Computed values

- NiAuBi3 (P21/m): r2SCAN calculated band-gap energy 0.00 eV
- SrRu2GeAs (No. 107), neutral vacancy on the As sublattice (V_As), 25-atom cell, from the pure elements: PET-OMAD-S (machine-learned potential) formation energy 4.76 eV
- intermetallic PtPd2In (No. 123), Au-for-Pd substitution (Au_Pd), 25% Au: LDA (VWN) N(E) within ~0.4 eV of EF 0.573 states/eV per atom
- CoGaB2O6 (R-3), Cd substituting for Ga, 1 in 4: PBEsol net spin magnetisation per cell 1 μB, maximum spin magnetic moment on a single atom 0.194 μB
- Cd2HgSe2Te (100) (No. 44), 11.0 Å film: MS2 (remark: doubtful: it includes the strain energy of another functional's geometry) γ_surf 0.24 J/m^2
- rubidium mercury oxide Rb2HgO2 (No. 139), (110) surface, 8.7 Å film: PBEsol ionization energy 3.92 eV
- hafnium iron germanide HfFe4Ge6 (No. 121), (001) surface, 8.6 Å film: PET-OMat-S (machine-learned potential) γ_surf 1.51 J/m^2
- cobalt vanadium oxide CoVO4 (No. 12), Hf-for-vanadium substitution (Hf_V), 1 in 6: r2SCAN+rVV10 (remark: doubtful: the run may have ended in a false, metastable or unconverged electronic or spin state) net spin magnetisation per cell 3 μB, maximum spin magnetic moment on a single atom 1.677 μB